DFT results

Formula & Case & Theory & Remark & Result \\
\hline
OH-terminated m-ZrO$_2$(-111) (4.5 bridging OH nm⁻²) & surface Zr atom (bonded to 6 O, and to N of the adsorbate; 1.4 Å below the adsorbate-free surface's top heavy atom) beside intact adsorbed Hf(NMe2)4, coverage 0.75 per nm² & HSE06 ΔSCF on r²SCAN+rVV10 geometries & its lab check passed, but had no case like this; a bond of the surface opens; less sure for a transition metal in a compound & core-level Zr 3d5/2 binding-energy shift (relative to the substrate's own line) -0.07 eV \\
hydroxyl-covered hexagonal La$_2$O$_3$(0001) bearing 10.0 OH groups per square nanometer & Zr atom (in C4H12N2Zr; bonded to 2 N, and to 3 O of the surface) of the adsorbed product of the step O-H* + O-Zr(NMe2)3* → (O)2Zr(NMe2)2* + HNMe2 (earlier: Zr(NMe2)4 binds at O-H and loses NMe2 as HNMe2), coverage 0.83 per nm² & PBEsol ΔSCF on r²SCAN+rVV10 geometries & not checked against measurements; one of several forms of this termination; the surface is metastable, as it has a lower form; the product may have lower forms; a little less sure, as it converged slowly; less sure for a transition metal in a compound & core-level Zr 3d5/2 binding-energy shift (relative to Zr bonded to 4 N in gaseous Zr(NMe2)4) -1.50 eV \\
hydroxylated m-HfO$_2$(-111) slab with 2.3 singly coordinated and 2.3 bridge-bonded OH groups per nm² of surface & Zr atom (in C4H12N2Zr; bonded to 2 N, and to 4 O of the surface) of the adsorbed product of the step O-H* + O-Zr(NMe2)3* → (O)2Zr(NMe2)2* + HNMe2 (earlier: Zr(NMe2)4 binds at O-H and loses NMe2 as HNMe2), coverage 0.76 per nm² & HSE06 ΔSCF on r²SCAN+rVV10 geometries & not checked against measurements; the product may have lower forms; less sure for a transition metal in a compound & core-level Zr 3d5/2 binding-energy shift (relative to Zr bonded to 4 N in gaseous Zr(NMe2)4) 0.32 eV \\
(OH + H)/Si$_{0.5}$Ge$_{0.5}$(100) (Si–OH and Ge–H on each dimer, alternate sides of the row) & Zr atom (in C8H25N4Zr; bonded to 4 N, and to O of the surface) of reacted Zr(NMe2)4 (turned into C8H25N4Zr (with H from the slab, on O)), coverage 0.82 per nm² & r²SCAN ΔSCF on r²SCAN+rVV10 geometries & not checked against measurements; one random arrangement of the alloy; other products may be lower; less sure, as electrons probably drifted into a level that the hole pulls down; less sure for a transition metal in a compound & core-level Zr 3d5/2 binding-energy shift (relative to Zr bonded to 4 N in gaseous Zr(NMe2)4) -0.30 eV; final-state (screening) part of the Zr 3d5/2 shift (relative to Zr bonded to 4 N in gaseous Zr(NMe2)4) -1.09 eV \\